Simulation summary

- BHf2N [#160]: r2SCAN shear modulus 148 GPa, E 364 GPa
- Hf2Zr3Ge5 [Cmcm]: r2SCAN bulk elastic modulus 133 GPa